the gas-phase reaction PH2(NHtBu) → PH2 + NHtBu was studied in PBE0-D3(BJ), where its interatomic distance from phosphorus to the nitrogen atom of the leaving ligand in the reactant equals 1.692 Å, its sum of Wiberg-Mayer bond orders to the leaving ligand equals 0.99, its relaxed bond stiffness (inverse compliance) of the bond being cleaved equals 377 N/m, its net charge on the dissociating ligand in the undissociated reactant from Bader analysis equals -0.69 e and its vertical electronic dissociation energy (unrelaxed fragments) equals 319 kJ mol⁻¹.

Within PBE0-D3(BJ), the gas-phase reaction P(NHtBu)3 → P(NHtBu)2 + NHtBu is found to have an interatomic distance from phosphorus to the nitrogen atom of the leaving ligand in the reactant of 1.715 Å, a sum of Wiberg-Mayer bond orders to the leaving ligand of 0.90, a relaxed bond stiffness (inverse compliance) of the bond being cleaved of 281 N/m, a net charge on the dissociating ligand in the undissociated reactant from Bader analysis of -0.70 e and a vertical electronic dissociation energy (unrelaxed fragments) of 327 kJ mol⁻¹.